| Formula | Symmetry | System | Theory | Remark | Substitution energy [eV] |
|---|---|---|---|---|---|
| zircon-type scandium vanadate | I4$_1$/amd | substitutional C on the O site, 1/24 substitution | HSE06 | doubtful: it includes the strain energy of another functional's geometry | 8.3 |